DFT results

compound	symmetry	case	functional	remark	result
amorphous Ga-Zn mixed oxide with a molar Ga-to-Zn ratio of 1:1	-	Zn atom (neighbours O at 1.88, 1.93 and 1.99 Å; H at 1.65 Å; nearest metal Ga at 2.88 Å; 1.65 Å from the defect) at an O vacancy holding one H (charge +1; as H on metal; the missing O was bonded to 1 Ga and 2 Zn; nearest metals Zn at 2.0 Å, Ga at 2.1 Å, Zn at 2.3 Å, Ga at 2.9 Å and Ga at 3.2 Å)	HSE06 on r²SCAN geometries	such values missed their lab check; a learned potential made the glass	⁶⁷Zn quadrupolar coupling constant C_Q 16.3 MHz; asymmetry parameter η of the electric field gradient tensor 0.65
first transition state in the aqueous cleavage of the Si-Si bond of SiH-Si at a corner of a ten-atom cage cut from silicon and capped with H, as on a (111) face (a cluster model of silicon) by OH⁻	-	3 further explicit waters, etchant at 1 mol/L, associative path; at this point: Si-O forms	B3LYP-D4/C-PCM	-	r(Si–Si_leaving) 2.340 Å; imaginary frequency magnitude 106 cm⁻¹; incipient Si–O bond length 2.546 Å; angle of the bond being formed to the leaving-group bond 82 deg
6-atom Re nanocluster on a bare rutile TiO2(110) support	-	most stable cluster geometry obtained, surface reaction not included	r²SCAN+rVV10	this method missed its lab check; rests on an intact structure that is metastable against reacting with the surface; depends on the slab's thickness	island binding energy per atom with respect to well-separated adatoms (> 0 if bound) 2.56 eV; energy to remove one atom from the cluster as an isolated adatom 3.17 eV; energy to split into supported clusters of 4 and 2 atoms 3.25 eV
pristine Mo(110)	-	band of the Mo-O stretch of O bonded to C and three Mo (mixed with the skeletal bend at Mo bonded to 10 Mo and O; the lower in wavenumber of 2 such; one mode per cell) at the reacting site before the step OMe* → H2C=O* + H* (earlier: OMe is adsorbed alone), lateral cell size 1.1 nm²	DFT (PBEsol)	such values missed their lab check in r2SCAN+rVV10	wave number (harmonic) 319 cm⁻¹
a free-standing (10-10) film of 6 cation layers cut from wurtzite (P63mc) ZnO	-	2×1 cell, bare, doped with 1 Be for Zn per 34 Å² cell, dopants in the outermost cation layer	LDA on r²SCAN+rVV10 geometries	the same calculation in r2SCAN+rVV10 missed its lab check	Be segregation energy relative to the film centre, negative when favourable -0.244 eV per Be
distorted form of the adsorbate-free c-TaN(100) surface	-	surface Ta atom (bonded to 5 N, and to 2 F and W of the adsorbate; level with the adsorbate-free surface's top heavy atom) beside intact adsorbed WF6, adsorption density 0.65 nm⁻²	r²SCAN ΔSCF on r²SCAN+rVV10 geometries	its lab check passed, but had no case like this; the thin slab distorts; the surface is metastable, as it has a lower form; a lower magnetic state wasn't used; the slab is probably too thin, so it may be 0.4 eV off; a bond of the surface opens	tantalum 4f7/2 core-electron binding energy shift (ΔCEBE) from the same level in the substrate 0.14 eV; initial-state component of the Ta 4f7/2 binding energy shift with respect to the substrate line -0.30 eV; Ta 4f7/2 final-state shift vs. the substrate line 0.44 eV
m-ZrO2 (111) slab in vacuum (P21/c, 6 cation layers)	-	unpassivated slab, 1 La in place of Zr and 1 interstitial H per 49 Å² in-plane cell, dopants in the topmost cation layer	PBEsol on r²SCAN+rVV10 geometries	not checked against measurements	dopant solution energy (H2O and hexagonal La2O3 consumed, monoclinic ZrO2 formed) -1.704 eV per La; doping-induced change in the vacuum level difference (dopant-side surface minus opposite surface) -0.95 eV
Br loss from MoO2Br2* to give MoO2Br* and Br* on the Si-terminated (110) facet of Mo3Si already carrying 5.9 I adatoms per nm²	-	simulation cell of 1.35 nm² in the surface plane	harmonic transition-state theory on r²SCAN+rVV10//rev-vdW-DF2	the same calculation in rev-vdW-DF2 missed its lab check on clean surfaces' barriers; the barrier may be far too high, as the path may not begin at the reactant's lowest pose; the layer rearranges into a higher form than its reference, and a lower one may exist; only an estimate, as no saddle converged; may be too fast, as any rise to the separated fragments isn't counted	log10 of the probability of reaction per impinging gas molecule at 300 °C, provided the layer does not block it -3.4
amorphous HfO2 layer between (001)-oriented TaN electrodes with an additional 4.8 oxygen atoms per square nanometre	-	O atom (bonded to 2 Hf at 2.01 to 2.18 Å and 1 Ta at 2.03 Å; 2.2 Å from the defect's centre; 2.1 Å into the amorphous HfO2 from the electrode's outer plane) at interstitial H (1.8 Å into the amorphous HfO2 from the electrode's outer plane) in a stack	r²SCAN ΔSCF	atoms' shifts narrowly missed their lab check; one small model of the interface; the stack has a lower, rebuilt form	O 1s core-level shift relative to the same atom in the defect-free structure -0.32 eV
the reaction AlCl3* → AlCl2* + Cl* on Al/Sc-terminated Al3Sc(111) precovered with 3.0 (Cp) per nm²	-	2.03 nm² cell	harmonic transition-state theory on r²SCAN+rVV10//rev-vdW-DF2	the same calculation in rev-vdW-DF2 missed its lab check on clean surfaces' barriers; the surface itself rearranges; the saddle has no imaginary mode on a rigid slab; may include a further rebuilding of the surface; may be too fast, as any rise to the separated fragments isn't counted	base-10 logarithm of the forward reaction rate constant in s⁻¹ at 200 °C 8.4; base-10 logarithm of the forward reaction rate constant in s⁻¹ at 300 °C 9.1; base-10 logarithm of the forward reaction rate constant in s⁻¹ at 400 °C 9.6
gaseous Ir(CH3CH2O)F5	-	-	ωB97X-D3(BJ)	-	μ 5.44 D
TaBr5 adsorbed on Al-terminated Al3Ta(110) precovered with 3.6 CH3CH(CH2)CH3 per nm²	-	1.4 nm² cell	optB88-vdW//rev-vdW-DF2	the same calculation in rev-vdW-DF2 missed its lab check on clean surfaces	energy of adsorption (negative = exothermic) -0.72 eV
m-hafnium oxide	-	tin–tantalum defect pair (SnHf–TaHf), net magnetization 0 μB (q = +1), 1 μB (q = 0), metastable geometry for q = 0	HSE06 hybrid DFT	one charge is never the lowest (negative U); the host also self-traps holes; such values missed their lab check	PL FWHM (0 K, hole capture, initial charge 0) 0.52 eV
hydroxylated MgO(111), with 13.1 bridging OH per nm²	-	recoil ejection of OH from the surface, single 6.9 eV recoil event, entire OH fragment knocked perpendicularly away from the surface, initially held by 3 O–Mg bonds with its O atom 0.96 Å lower than the highest atom, lateral cell area 0.91 nm², 0 K	r²SCAN molecular dynamics	the fragment may still share charge with the slab where its flight was stopped	atomic-sphere magnetic moment of the OH group at t = 6.21 fs 0.00 μ_B; atomic-sphere magnetic moment of the OH group at t = 13.02 fs 0.00 μ_B; atomic-sphere magnetic moment of the OH group at t = 19.26 fs 0.00 μ_B; atomic-sphere magnetic moment of the OH group at t = 27.44 fs 0.00 μ_B; atomic-sphere magnetic moment of the OH group at t = 36.31 fs 0.00 μ_B; atomic-sphere magnetic moment of the OH group at t = 45.31 fs 0.00 μ_B
amorphous multicomponent oxide with In, Ga and Zn cations in a mole ratio of 1:4:1	-	H atom (neighbours Ga at 1.59 Å (which has 3 O), Zn at 1.80 Å (5 O); nearest O at 2.50 and 2.60 Å) at interstitial H (charge -1; as H on metal; nearest metals Ga at 1.6 Å, Zn at 1.8 Å, Ga at 2.8 Å, Ga at 2.9 Å and In at 3.1 Å)	HSE06 on r²SCAN geometries	such values missed their lab check, which had only other elements; a learned potential made the glass; usually not the lowest form at this charge; includes a lasting rearrangement of the glass	C_Q (e²qQ/h) of ²H 0.096 MHz; asymmetry parameter η of the electric field gradient tensor 0.13
MoF5 on Si-terminated tetragonal MoSi2(112) in the presence of preadsorbed iodine (5.6 × 10¹⁴ atoms/cm²)	-	simulation cell of 1.24 nm² in the surface plane	RPBE//rev-vdW-DF2	the same calculation in rev-vdW-DF2 missed its lab check on clean surfaces; the surface itself rearranges; the layer rearranges into a higher form than its reference, and a lower one may exist; the search may have missed a lower arrangement of the layer; it binds differently on the clean surface	adsorption energy relative to that on the clean surface (positive = destabilized) 2.11 eV
polar o-Hf0.75Zr0.25O2 with 6.25% of the cations replaced by Si	-	zero external stress, random alloy modelled by one Hf23Zr7Si2O64 SQS	DFT-LDA	not checked against measurements	calculated band gap (counting any defect levels) 4.15 eV
hydrogen-passivated Si(100)-2×1 surface with a single H on every dimer atom	-	C atom (in C5H12CuNO; bonded to H, O and 2 C) of the adsorbed product of the step Si-H* + Cu(dmap)2 → Si-Cu(dmap)* + Hdmap (dmap = 1-dimethylamino-2-propoxo), adsorption density 0.85 nm⁻²	r²SCAN ΔSCF on r²SCAN+rVV10 geometries	not checked against measurements; the product may have lower forms	EB(C 1s) − EB(C 1s of C bonded to 4 H in gas-phase CH4) -0.45 eV; C 1s XPS shift due to initial-state effects, relative to C with 4 bonded H neighbors in CH4 vapor 2.05 eV; C 1s core-level shift minus its initial-state part, relative to C bonded to 4 H in gas-phase CH4 -2.50 eV
wurtzite gallium nitride	-	platinum atom occupying a gallium lattice site (PtGa), 1 × 10^20 defects per cm^3, each with charge -1 and 2 unpaired electrons, no scattering by free carriers, mean over crystal directions	r²SCAN + T-matrix and Boltzmann transport	this method missed its lab check on dopants that give free carriers; the defect's scattering is probably a little low; leaves out scattering by the defect's spin or reorientation	LTC at room temperature with the defect modelled solely by changes in interatomic force constants 78.9 W/mK
orthorhombic Sb2Se3	Pnma	Re on Sb's site, on the 4c site with 5 Se neighbours at a mean 2.84 Å	HSE06 hybrid DFT	this charge state isn't settled	nearest-neighbor Re-Se distance (charge state 0) 2.40 Å; displacement of Re from the lattice site in charge state 0 0.28 Å; nearest-neighbor Re-Se distance (charge state -1) 2.40 Å; displacement of Re from the lattice site in charge state -1 0.26 Å
hydroxylated wurtzite ZnO(0001) (5.6 bridging OH/nm²)	-	surface Zn atom (bonded to H and 3 O; 1.1 Å below the adsorbate-free surface's top heavy atom) beside reacted SiH3(NiPr2) (split into C6H16NSi (on O) and H (on Zn)), adsorption density 0.92 nm⁻²	r²SCAN ΔSCF on r²SCAN+rVV10 geometries	its lab check passed, but had no case like this; the slab has an unscreened polarization field; the slab's own field lowers the top's lines by roughly 0.2 eV against the substrate's; its calibration, in a metal, may not carry over; other products may be lower	Zn 2p3/2 core-level binding energy (CLBE, from the surface's pre-adsorption vacuum level, aligned to one measured peak) 1024.06 eV
bare Pt(111) surface	-	Si atom (in SiH; bonded to H, and to 3 Pt of the surface) of reacted SiH2I2 (split into SiH (on Pt), H (on Pt) and 2 × I (on Pt)), adsorption density 0.94 nm⁻²	RPBE ΔSCF on r²SCAN+rVV10 geometries	not checked against measurements; other products may be lower	EB(Si 2p3/2) + Φ(adsorbate-free surface) − EB(Si 2p3/2, Si bonded to 2 H and 2 I in SiH2I2 gas) -2.67 eV
reaction ZrCpCl3(g) + 2 SiH3N(CH3)2(g) → ZrSi2(s) + CpH(g) + 2 CH3NCH2(g) + 2 H2(g) + 3 HCl(g)	-	-	r²SCAN+rVV10//rev-vdW-DF2	this method missed its lab check, putting depositions too far uphill	electronic contribution to the reaction energy 6.85 eV; reaction free energy at 200 °C with each gas at 1 bar 3.44 eV; reaction free energy at 300 °C with each gas at 1 bar 2.82 eV; reaction free energy at 400 °C with each gas at 1 bar 2.20 eV
[Mn(C2H5O7P2)(H2O)4]- (solvent: water)	-	octahedral, sextet, ligand bound by 2 phosphoryl O, protonated at alcohol O and phosphoryl O; ligand, in any protonation state: 1-hydroxyethane-1,1-diphosphonate	ωB97M-V/SMD//B3LYP-D4 with 12 explicit outer waters	-	total intrinsic atomic orbital (IAO) charge on the outer waters -0.27 e
4H-SiC(000-1), with one H on each top C atom	-	etch step (*Si)3CH + H(g) → (*Si)2CH2 + *Si• (H• breaking the C-Si back bond, from the C side), 0.98 nm² cell	HSE06-D3(BJ)//r²SCAN+rVV10	this method missed its lab check on barriers; a lower path may exist; on the hexagonally stacked one of this polytype's two terraces; semilocal DFT tends to lower or remove radicals' barriers	ΔE‡ relative to the adsorbed reactants 1.17 eV; transition-state energy relative to the separated reactants 1.14 eV; backward barrier 0.69 eV; ΔE‡_overall (maximum of Ej − Ei with state j after state i) 1.17 eV
Cr interstitial in hydrogenated amorphous silicon nitride (a-SiN:H, 20 at.% H)	-	charge state q = +1, electron chemical potential at midgap, average over the cells' most stable sites	r²SCAN+rVV10 on r²SCAN geometries	not checked against measurements; the glass is a bond-switching model; the guest binds to a flaw of the glass in some cells	dissolution energy relative to bulk Cr 1.23 eV; solution energy with a gas-phase Cr atom as reference -2.52 eV
otherwise clean Si(001)-2×1, with one P atom just under the site	-	reaction SiH2Cl* → SiHCl* + H* (decomposition of an adsorbed fragment; the group's H moves to a surface Si atom that is three or more bonds from its site, and its Si atom bonds to a surface Si atom that is two bonds from its site) at the two atoms of one dimer (Si-SiH2Cl and Si-Cl), 2.36 nm² cell	HSE06-D3(BJ)//r²SCAN+rVV10	not checked against measurements; a bare dimer is flat rather than buckled in some state; its electronic state is in doubt; the reference surface relaxed to a lower form	ΔE_rxn -0.27 eV
isolated phosphorus adatom on an unsupported phosphorene monolayer	-	-	r²SCAN+rVV10+SOC	such values missed their lab check	Ec − ε(-/0) 0.03 eV
pristine Al(111)	-	band of the symmetric Al-N stretch of N bonded to two Al and two C (mixed with the motion of the slab's own bonds; one mode per cell) at the reacting site after the step SiMe3* → SiMe2* + Me* (earlier: SiMe3(NMe2) dissociates at its bond to NMe2), lateral cell size 1.1 nm²	DFT (PBEsol)	the product may have lower forms	average length of the stretching bonds 2.001 Å
reaction Co(iPr-dad)2* → Co(CH3CH(CH3)NCHCNCH(CH3)CH3)(iPr-dad)* + H* on Si-terminated CoSi2(111) precovered with 5.4 Cl per nm²	-	1.49 nm² cell, iPr-dad: 1,4-diisopropyl-1,4-diazabutadiene	harmonic transition-state theory on rev-vdW-DF2	this method missed its lab check on clean surfaces' barriers; the barrier may be too high, as the path starts above the reactants' lowest state; any barrier to entering the layer is left out; may be too fast, as any rise to the separated fragments isn't counted	log10 of the probability of reaction per impinging gas molecule at 300 °C, provided the layer does not block it 0.0
HfZrO4	Pc	Ga on Hf's site next to Si on Hf's site, polar orthorhombic phase, Hf and Zr in alternate (001) planes, charge 0, spin 1/2, about C1 symmetry	r²SCAN on HSE06 geometries	a lower, rearranged state exists	spin population summed over all Ga atoms 0.00 electrons; spin population summed over all Hf atoms 0.00 electrons; spin population summed over all O atoms 1.02 electrons; spin population summed over all Si atoms -0.01 electrons; spin population summed over all Zr atoms -0.01 electrons
α-cristobalite SiO2(101) slab with 4.9 single Si–OH groups per square nanometer of surface	-	reaction Y-O-H* + SiCl4 → Y-O-SiCl3* + HCl (next cycle's ligand exchange; following O-H* + YCp3 → O-Y(C5H5)2* + CpH and then O-Y(C5H5)2* + H2O → O-Y(C5H5)(OH)* + CpH and then O-Y(C5H5)(OH)* + H2O → O-Y(OH)2* + CpH; the grafted Y is bonded to three O and one OH of the surface), periodic cell with a 1.63 nm² cross section	transition-state theory on rev-vdW-DF2//r²SCAN+rVV10	r2SCAN+rVV10 missed its lab check on barriers; a barrierless path may exist; a higher saddle may lie on the way; a surface group had already gained or lost an atom, unlike in the equation; the starting fragment isn't quite the equation's	base-10 logarithm of the forward reaction rate (s⁻¹ per vacant site) for the gaseous reactant at 1 Torr and 200 °C 3.8; base-10 logarithm of the forward reaction rate (s⁻¹ per vacant site) for the gaseous reactant at 1 Torr and 300 °C 3.3; base-10 logarithm of the forward reaction rate (s⁻¹ per vacant site) for the gaseous reactant at 1 Torr and 400 °C 2.9; base-10 log of the elementary-step rate constant, in s⁻¹, from the adsorbed initial state at 100 °C 5.4; base-10 log of the elementary-step rate constant, in s⁻¹, from the adsorbed initial state at 200 °C 7.1; base-10 log of the elementary-step rate constant, in s⁻¹, from the adsorbed initial state at 300 °C 8.2